DFT results

TiO2 in its rutile form, P42/mnm phase, (001) film, biaxial strain of -2% by LDA (remark: not checked against measurements) => strain energy relative to the stress-free cell 30.8 meV per formula unit, mean in-plane stress (positive if tensile) -8.5 GPa